Calculated properties

Formula  Space group  Functional  Remark  Highest-frequency Γ mode without LO–TO splitting [cm-1]
PbS2O5  P2_1/c, no. 14  MACE-MPA-0 (machine-learned potential)  doubtful: it relaxed to a cell whose proportions differ from the given one's by over 8%; without LO-TO splitting  1043
Nb3VWC5  R3m, no. 160  PET-OMat-S (machine-learned potential)  without LO-TO splitting  647